DFT results

| crystal | symmetry | system | method | remark | result |
|---|---|---|---|---|---|
| Ba2SmCu3O6 | P4/mmm, tetragonal | chlorine replacing oxygen (5-fold site), on 1 of 24 sublattice sites | MS-B86bl | doubtful: the cells may be in different spin or electronic states, so their differences needn't come from the stated change | D(E) averaged from about 0.4 eV below to about 0.4 eV above E_F 0.374 states/eV per atom; spin polarization near E_F 64.07 %; net μ_spin per cell 19.86 μB |
| HfZr2TiSi8 | Amm2 | Nb substituting for Zr, 1 in 8 | r2SCAN meta-GGA | - | D(E) averaged from about 0.4 eV below to about 0.4 eV above E_F 0.282 states/eV per atom |
| La6SnGe | P4/mmm, tetragonal | neutral germanium vacancy, 32-atom host supercell, chemical potentials taken from the elemental phases | r2SCAN meta-GGA | - | ΔE_f 3.27 eV |
| Ti2Fe2RhPtAl2 | P-4m2, tetragonal | - | HSE06 hybrid DFT | - | D(E) averaged from about 0.4 eV below to about 0.4 eV above E_F 0.178 states/eV per atom; spin polarization near E_F 90.51 %; largest local magnetic moment (spin contribution) 1.464 μB |
| In2O3 | R-3, rhombohedral | (11-20) surface plane, slab thickness = 5.5 Å | PET-OMAD-S (machine-learned potential) | - | E_surf 1.12 J m⁻² |
| Bi4Ta2O11 | P-1, triclinic | selenium replacing oxygen (site 4 of 11), on 1 of 22 sublattice sites | r2SCAN+D3(BJ) | - | theoretical maximum gap around the Fermi energy 2.805 eV; theoretical energy gap between occupied and unoccupied states 2.805 eV |
| K4PdAs2 | R-3m, rhombohedral | - | v2-sregTM | - | D(E) averaged from about 0.2 eV below to about 0.2 eV above E_F 0.842 states/eV per atom |
| Pd5Ni7 | Cmmm, orthorhombic | - | HSE06 hybrid DFT | - | net spin moment 0.68 μ_B/atom |
| ScIn3Ga2Al4N10 | C2, monoclinic | - | DFT (PBEsol) | doubtful: it relaxed to a cell whose proportions differ from the given one's by over 8% | harmonic mean of the directional hole effective masses 1.786 m_e; formation energy referenced to the I-4m2 phases of In2GaAl2N5 and Sc2GaAl2N5 -2.788 meV/atom |
| Mo4InGeC2 | P-6m2, hexagonal | - | r2SCAN meta-GGA | - | a 3.139 Å; c 13.10 Å; density ρ 8.844 g/cc; mean NN distance 2.295 Å; smallest interatomic separation 2.103 Å |
| FeCoNi2 | P-3m1, trigonal | (11-20) surface plane, slab thickness = 6.2 Å | r2SCAN+rVV10 | - | net spin moment 1.63 μ_B/atom |
| orthorhombic ZnSiN2 | Pna21 | Sn substituting for Si, 1 in 8 | r2SCAN-L | doubtful: it includes the strain energy of another functional's geometry | substitution energy E_sub 3.94 eV |